{"formula": "tetragonal GaInTl2Te4", "sg": "P4/nbm", "case": "temperature: 600, carriers: electrons, doping: 19", "xc": "DFT (r2SCAN)", "AMSET-calculated n-type mobility at 600 K along the axis with the second-highest mobility [cm²/(V s)]": 26, "ratio of POP to total scattering rate for electrons in the pristine crystal at T = 600 K [%]": 98, "polar optical phonon scattering rate of electrons in the pure crystal at 600 K [per ps]": 180.6, "μ_e (n = 10¹⁹ cm⁻³, 600 K, AMSET) [cm²/(V s)]": 29, "electron conductivity σ_n at 600 K (10¹⁹ electrons/cm³, AMSET) [S/cm]": 46, "n-type PF_max at 600 K (AMSET, best axis) [μW/(cm K²)]": 21.2}